First-principles data

With r2SCAN-D4//PBE0-D3(BJ), we obtain for the gas-phase reaction SiH2Cl2 → SiCl2 + H2 a heat of reaction at 298 K (ΔH, negative if exothermic) of 156.2 kJ mol⁻¹.
With PBE0-D3(BJ), we obtain for the gas-phase reaction GeMe3(OiPr) → GeMe3(OH) + propene (remark: not checked against measurements) a ΔH‡ (298 K), one step of 252.7 kJ mol⁻¹ and a ΔS‡ (298 K, 1 bar), one step of 8 J/(mol K).
With transition-state theory on HSE06-D3(BJ)//r2SCAN+rVV10, we obtain for the reaction O-H* + InCl3 → O-InCl2* + HCl (first ligand exchange) on α-cristobalite SiO₂(101) surface with 4.9 single silanol groups/nm² (simulation cell of area 1.63 nm²) (remark: r2SCAN+rVV10 missed its lab check on barriers; the products lie above the transition state) a log10 of the rate constant (s⁻¹) for reaction from the adsorbed state at 100 °C of 3.1, a log10 of the rate constant (s⁻¹) for reaction from the adsorbed state at 200 °C of 5.0, a log10 of the rate constant (s⁻¹) for reaction from the adsorbed state at 300 °C of 6.2 and a log10 of the rate constant (s⁻¹) for reaction from the adsorbed state at 400 °C of 7.1.
With DFT-PBEsol, we obtain for ZrO₂ in the tetragonal P42/nmc phase (polar-phase (101) in-plane lattice, ε∥ = +1%, this phase in its lowest-energy epitaxial orientation) (remark: not checked against measurements) a tr(ε∞)/3 of 5.57.
With DFT-HSE06, we obtain for a regular O atom near the interface of amorphous Al2O3 on bixbyite In2O3(001) (5.2 Å into the amorphous Al2O3 from interface 1, total charge +1, reaction: among the atoms of O-H, a step that breaks Al-O, Al-O and O-H and forms In-O, Al-O, Al-O, Al-O and O-H) (remark: one path at one site in one model; a more direct path may be much lower; not checked against measurements) a forward activation energy of 0.79 eV and a reverse reaction barrier of 1.37 eV.
Calculations on an O atom (bonded to 1 In and 2 Ga; 3.66 Å from the defect) at interstitial H (charge -1; as a hydroxyl; nearest metals Ga at 2.4 Å, In at 2.5 Å, In at 2.6 Å, In at 2.8 Å and Ga at 3.0 Å) in InGaZnO₄ (amorphous, low density, 4.75 g/cm³) with DFT-r2SCAN (remark: such values missed their lab check; a learned potential made the glass; it may ionize in a larger cell; metals trap two of the electrons, and in HSE06 such forms are almost never as stable as charge +1) yield a ¹⁷O QCC (C_Q) of 5.23 MHz and a ηQ of 0.62.
With r2SCAN+rVV10, we obtain for the reaction Mo(CO)6 → Mo(CO)5* + CO at a full inhibitor layer of butylamine (bound by BuNH2 + OH* → C4H10N* + H2O; 3.6 per nm²), less one molecule per cell, on a-Al₂O₃ with a surface OH coverage of 7.2 per nm² (supercell area of 1.11 nm²) (remark: an unconfirmed saddle; one patch of a glass that a learned potential made; the slab has a lower form) a partial charge of the reacting O atom at the transition state from Bader analysis of -1.40 e, a partial charge of the reacting Mo atom at the transition state from Bader analysis of 1.47 e and a partial charge of the reacting C atom at the transition state from Bader analysis of 1.15 e.
Calculations on Na_W in 2H-WS₂ with DD-RSH-CAM yield a highest stable defect charge state of 0.00 e and a lowest charge state that is stable of -2 e.